The band of the Mo-O stretch of O bonded to Al and Mo (one mode per cell) at the reacting site before the step O-MoCl4* + H2O → O-MoCl3(OH)* + HCl (earlier: MoCl5 binds at O-H and loses Cl as HCl) on hydroxylated α-Al<sub>2</sub>O<sub>3</sub>(0001) surface with 15.3 bridging OH groups per nm² (supercell cross-section 1.4 nm²) was studied in PBEsol (remark: not checked against measurements), where its infrared intensity (per cell, field normal to the surface) equals 110 km/mol.